First-principles data

FeAlO3 (R3c), (10-14) surface | r²SCAN+U (remark: may be polar) | surface energy: 1.8 J/m²
tetragonal ZrNi$_2$BeBC(110) (I4mm), no spin | r2SCAN | surface energy: 2.0 J/m²
RuSb2Te (P21/c), (100) surface | r2SCAN | surface energy: 0.8 J/m²
monoclinic PtPHSe(110) (Pc) | r2SCAN (remark: may be polar) | surface energy: 0.7 J/m²
monoclinic PtPHS(010) (Pc) | r2SCAN | surface energy: 1.0 J/m²
D022 titanium trialuminide(110) | r2SCAN | surface energy: 1.9 J/m²
tetragonal zinc silicon arsenide(001) (P$\bar{4}$m2) | r2SCAN | surface energy: 0.7 J/m²
monoclinic BaYAlTiO$_6$(112) (Cm) | r2SCAN | surface energy: 1.3 J/m²
rhombohedral LiRuAlH$_6$(0001) (R3) | r2SCAN (remark: may be polar) | surface energy: 1.0 J/m²
cubic ZnIn$_5$O$_8$(100) (F$\bar{4}$3m) | r²SCAN+rVV10 | surface energy: 0.9 J/m²
monoclinic Ag$_2$HgGeTeSe$_3$(001) (Cm) | r²SCAN+rVV10 | surface energy: 0.3 J/m²
LiCa2SbO (P4/mmm), (101) surface | r²SCAN+rVV10 (remark: may be polar) | surface energy: 1.6 J/m²
triclinic (C$_2$H$_6$)(CH$_4$)(HCl)$_2$(PBrF$_2$) (P1), (001) facet | r²SCAN+rVV10 (remark: perhaps lowered by a distortion) | surface energy: 0.1 J/m²
tetragonal TlGa$_5$Te$_8$(301) (I$\bar{4}$m2) | r²SCAN+rVV10 (remark: perhaps lowered by a distortion) | surface energy: 0.4 J/m²
monoclinic In$_3$AsS$_3$(11$\bar{3}$) (Cm) | r²SCAN+rVV10 | surface energy: 0.6 J/m²
orthorhombic YTaOsPtSb$_2$(010) (Pmn2$_1$) | r2SCAN | surface energy: 1.3 J/m²
rhombohedral RhAlSi$_6$(02$\bar{2}$1) (R$\bar{3}$) | r2SCAN | surface energy: 1.2 J/m²
trigonal Ca$_2$MgTe$_3$(01$\bar{1}$1) (P$\bar{3}$m1) | r²SCAN+rVV10 | surface energy: 0.6 J/m²
orthorhombic scandium(III) telluride(102) (Fddd) | r2SCAN | surface energy: 0.5 J/m²
orthorhombic NdCrB$_4$(131) (Cmmm) | r2SCAN | surface energy: 2.2 J/m²
hexagonal Zr$_3$SiC$_2$(0001) (P6$_3$/mmc) | r2SCAN | surface energy: 2.2 J/m²
LaCuZnP2 (P3m1), (0001) surface | r2SCAN (remark: may be polar) | surface energy: 0.8 J/m²
cubic nitrogen(III) fluoride(531) (Fd$\bar{3}$) | r²SCAN+rVV10 (remark: perhaps lowered by a distortion) | surface energy: 0.0 J/m²
tetragonal ScCuAl$_4$(100) (P4/mmm) | r2SCAN | surface energy: 1.5 J/m²
MnGeO4 (Cmmm), (130) surface | r²SCAN+U | surface energy: 1.4 J/m²
chalcopyrite CuAlSe2 (I-42d), (101) surface | r2SCAN | surface energy: 0.5 J/m²
monoclinic LiLuTaN$_3$(131) (C2) | r2SCAN | surface energy: 1.2 J/m²
tetragonal YDS(101) (P4$_1$2$_1$2) | r2SCAN | surface energy: 1.3 J/m²
orthorhombic SrInSn$_4$(131) (Cmmm) | PBEsol | surface energy: 0.4 J/m²
triclinic BP$_3$O$_6$N$_2$($\bar{1}$11) (P1) | r2SCAN | surface energy: 1.1 J/m²
orthorhombic CoFe$_2$S$_3$(051) (Imm2) | r2SCAN (remark: perhaps lowered by a distortion) | surface energy: 0.6 J/m²
tetragonal HfSn$_2$O$_4$(110) (P4$_2$/mbc) | r2SCAN | surface energy: 0.3 J/m²